Task: estimate the r2SCAN result for Mo2S3 [P21/m].
Answer: plasma frequency 2.84 eV, rms Fermi velocity 4.01 ×10⁵ m/s, resistivity times mean free path 26.6 ×10⁻¹⁶ Ω m², lowest plasma frequency 0.96 eV, highest plasma frequency 4.64 eV and resistivity times mean free path along best axis 10.4 ×10⁻¹⁶ Ω m²

Task: estimate the r2SCAN result for MgGeP [R-3m].
Answer: plasma frequency 0.87 eV, rms Fermi velocity 3.94 ×10⁵ m/s, resistivity times mean free path 300 ×10⁻¹⁶ Ω m², lowest plasma frequency 0.49 eV, highest plasma frequency 1.01 eV and resistivity times mean free path along best axis 242 ×10⁻¹⁶ Ω m²

Q: What does r2SCAN give for La6Ru3Te [P21/m]?
A: The plasma frequency is 1.82 eV, the rms Fermi velocity is 2.85 ×10⁵ m/s, the resistivity times mean free path is 45.0 ×10⁻¹⁶ Ω m², the lowest plasma frequency is 1.42 eV, the highest plasma frequency is 2.25 eV and the resistivity times mean free path along best axis is 31.6 ×10⁻¹⁶ Ω m².

Task: estimate the r2SCAN result for ZrPdAl2 [Cmcm].
Answer: plasma frequency 3.89 eV, rms Fermi velocity 5.27 ×10⁵ m/s, resistivity times mean free path 18.5 ×10⁻¹⁶ Ω m², lowest plasma frequency 3.55 eV, highest plasma frequency 4.27 eV and resistivity times mean free path along best axis 15.5 ×10⁻¹⁶ Ω m²

Q: What does r2SCAN give for Fe15Ge [Cmmm]?
A: The plasma frequency is 4.33 eV, the rms Fermi velocity is 4.12 ×10⁵ m/s, the resistivity times mean free path is 13.1 ×10⁻¹⁶ Ω m², the lowest plasma frequency is 4.17 eV, the highest plasma frequency is 4.56 eV and the resistivity times mean free path along best axis is 10.7 ×10⁻¹⁶ Ω m².

Task: estimate the r2SCAN result for BaCu2Ga [P6_3/mmc].
Answer: plasma frequency 5.02 eV, rms Fermi velocity 6.69 ×10⁵ m/s, resistivity times mean free path 14.7 ×10⁻¹⁶ Ω m², lowest plasma frequency 2.05 eV, highest plasma frequency 5.98 eV and resistivity times mean free path along best axis 10.8 ×10⁻¹⁶ Ω m²

Task: estimate the r2SCAN result for Ca3Zn2 [Immm].
Answer: plasma frequency 4.08 eV, rms Fermi velocity 4.87 ×10⁵ m/s, resistivity times mean free path 16.2 ×10⁻¹⁶ Ω m², lowest plasma frequency 2.26 eV, highest plasma frequency 4.96 eV and resistivity times mean free path along best axis 11.8 ×10⁻¹⁶ Ω m²

Task: estimate the r2SCAN result for Mg4Rh2PdAu [R-3m].
Answer: plasma frequency 5.26 eV, rms Fermi velocity 9.75 ×10⁵ m/s, resistivity times mean free path 18.3 ×10⁻¹⁶ Ω m², lowest plasma frequency 5.23 eV, highest plasma frequency 5.28 eV and resistivity times mean free path along best axis 18.1 ×10⁻¹⁶ Ω m²

Q: What does r2SCAN give for Ti3Ni2Pt2As4 [Pm]?
A: The plasma frequency is 0.77 eV, the rms Fermi velocity is 1.33 ×10⁵ m/s, the resistivity times mean free path is 120 ×10⁻¹⁶ Ω m², the lowest plasma frequency is 0.70 eV, the highest plasma frequency is 0.83 eV and the resistivity times mean free path along best axis is 109 ×10⁻¹⁶ Ω m².

Task: estimate the r2SCAN result for FeTi5N6 [C2/m].
Answer: plasma frequency 4.51 eV, rms Fermi velocity 4.34 ×10⁵ m/s, resistivity times mean free path 11.3 ×10⁻¹⁶ Ω m², lowest plasma frequency 3.73 eV, highest plasma frequency 4.98 eV and resistivity times mean free path along best axis 9.18 ×10⁻¹⁶ Ω m²

Q: What does r2SCAN give for Sc2Mo4Al3C3 [C2/c]?
A: The plasma frequency is 2.05 eV, the rms Fermi velocity is 1.96 ×10⁵ m/s, the resistivity times mean free path is 24.5 ×10⁻¹⁶ Ω m², the lowest plasma frequency is 1.84 eV, the highest plasma frequency is 2.20 eV and the resistivity times mean free path along best axis is 21.5 ×10⁻¹⁶ Ω m².

Task: estimate the r2SCAN result for BaLa3Ru [Pmmm].
Answer: plasma frequency 2.74 eV, rms Fermi velocity 3.16 ×10⁵ m/s, resistivity times mean free path 22.5 ×10⁻¹⁶ Ω m², lowest plasma frequency 2.18 eV, highest plasma frequency 3.37 eV and resistivity times mean free path along best axis 16.8 ×10⁻¹⁶ Ω m²

Task: estimate the r2SCAN result for Sr3Ag2Al4 [C2/m].
Answer: plasma frequency 3.18 eV, rms Fermi velocity 4.57 ×10⁵ m/s, resistivity times mean free path 24.0 ×10⁻¹⁶ Ω m², lowest plasma frequency 2.24 eV, highest plasma frequency 4.07 eV and resistivity times mean free path along best axis 15.1 ×10⁻¹⁶ Ω m²

Q: What does r2SCAN give for Hf3V8Al [R3m]?
A: The plasma frequency is 2.33 eV, the rms Fermi velocity is 1.77 ×10⁵ m/s, the resistivity times mean free path is 18.4 ×10⁻¹⁶ Ω m², the lowest plasma frequency is 2.18 eV, the highest plasma frequency is 2.41 eV and the resistivity times mean free path along best axis is 17.3 ×10⁻¹⁶ Ω m².

Task: estimate the r2SCAN result for Ti3Cu4Ga4 [Immm].
Answer: plasma frequency 2.68 eV, rms Fermi velocity 3.01 ×10⁵ m/s, resistivity times mean free path 23.1 ×10⁻¹⁶ Ω m², lowest plasma frequency 1.31 eV, highest plasma frequency 3.97 eV and resistivity times mean free path along best axis 11.6 ×10⁻¹⁶ Ω m²

Q: What does r2SCAN give for Y4Ga12Sn [Im-3m]?
A: The plasma frequency is 4.55 eV, the rms Fermi velocity is 5.96 ×10⁵ m/s and the resistivity times mean free path is 16.4 ×10⁻¹⁶ Ω m².

Q: What does r2SCAN give for Sc3SiSe2 [Immm]?
A: The plasma frequency is 3.82 eV, the rms Fermi velocity is 5.99 ×10⁵ m/s, the resistivity times mean free path is 20.7 ×10⁻¹⁶ Ω m², the lowest plasma frequency is 3.54 eV, the highest plasma frequency is 4.26 eV and the resistivity times mean free path along best axis is 17.9 ×10⁻¹⁶ Ω m².

Q: What does r2SCAN give for HfIrPdGa [I-4m2]?
A: The plasma frequency is 1.71 eV, the rms Fermi velocity is 3.39 ×10⁵ m/s, the resistivity times mean free path is 65.3 ×10⁻¹⁶ Ω m², the lowest plasma frequency is 1.61 eV, the highest plasma frequency is 1.88 eV and the resistivity times mean free path along best axis is 47.3 ×10⁻¹⁶ Ω m².

Task: estimate the r2SCAN result for Sr2Pt2Sn3 [C2/m].
Answer: plasma frequency 3.92 eV, rms Fermi velocity 5.55 ×10⁵ m/s, resistivity times mean free path 19.5 ×10⁻¹⁶ Ω m², lowest plasma frequency 3.30 eV, highest plasma frequency 4.41 eV and resistivity times mean free path along best axis 15.6 ×10⁻¹⁶ Ω m²

Q: What does r2SCAN give for Cr3Co3B8 [Pmm2]?
A: The plasma frequency is 2.52 eV, the rms Fermi velocity is 2.23 ×10⁵ m/s, the resistivity times mean free path is 18.8 ×10⁻¹⁶ Ω m², the lowest plasma frequency is 1.62 eV, the highest plasma frequency is 2.89 eV and the resistivity times mean free path along best axis is 13.2 ×10⁻¹⁶ Ω m².

Task: estimate the r2SCAN result for Zn5Ga2Al4 [C2/m].
Answer: plasma frequency 6.45 eV, rms Fermi velocity 9.29 ×10⁵ m/s, resistivity times mean free path 11.9 ×10⁻¹⁶ Ω m², lowest plasma frequency 5.50 eV, highest plasma frequency 6.95 eV and resistivity times mean free path along best axis 10.2 ×10⁻¹⁶ Ω m²

Task: estimate the r2SCAN result for CuMg7O8 [P4/mmm].
Answer: plasma frequency 1.72 eV, rms Fermi velocity 4.04 ×10⁵ m/s, resistivity times mean free path 68.7 ×10⁻¹⁶ Ω m², lowest plasma frequency 0.19 eV, highest plasma frequency 2.11 eV and resistivity times mean free path along best axis 46.0 ×10⁻¹⁶ Ω m²

Q: What does r2SCAN give for Sc5Si2Bi [I4/mcm]?
A: The plasma frequency is 1.89 eV, the rms Fermi velocity is 2.06 ×10⁵ m/s, the resistivity times mean free path is 31.5 ×10⁻¹⁶ Ω m², the lowest plasma frequency is 1.72 eV, the highest plasma frequency is 1.96 eV and the resistivity times mean free path along best axis is 30.0 ×10⁻¹⁶ Ω m².

Task: estimate the r2SCAN result for V5Ni4Pd [P4/mmm].
Answer: plasma frequency 3.74 eV, rms Fermi velocity 2.85 ×10⁵ m/s, resistivity times mean free path 11.3 ×10⁻¹⁶ Ω m², lowest plasma frequency 3.71 eV, highest plasma frequency 3.80 eV and resistivity times mean free path along best axis 10.6 ×10⁻¹⁶ Ω m²